Simulation summary

According to DFT (r2SCAN), Mg4Au (space group I4/m) (remark: elastically unstable) has an elastic stiffness constant C16 of 20.6 GPa.
According to DFT (r2SCAN), Sc4InGaN2 (space group P-6m2) has an elastic stiffness constant C11 of 224 GPa, an elastic stiffness constant C12 of 62.5 GPa, an elastic stiffness constant C13 of 56.1 GPa, an elastic stiffness constant C33 of 222 GPa and an elastic stiffness constant C44 of 73.9 GPa.
According to r²SCAN+rVV10, C2H10F10N2Np2 (space group C2/c) has an elastic stiffness constant C44 of 31.0 GPa, an elastic stiffness constant C55 of 17.7 GPa, an elastic stiffness constant C66 of 15.5 GPa, an elastic stiffness constant C15 of 13.7 GPa, an elastic stiffness constant C25 of 11.2 GPa and an elastic stiffness constant C35 of -0.1 GPa.
According to DFT (r2SCAN), HfZr2NiIr2Al3 (space group Amm2) has an elastic stiffness constant C44 of 80.7 GPa, an elastic stiffness constant C55 of 105 GPa and an elastic stiffness constant C66 of 110 GPa.